high quartz (SiO2)
functional: PET-MAD-S 1.6 (machine-learned potential)
energy relative to the P3221 phase: 11.33 meV/atom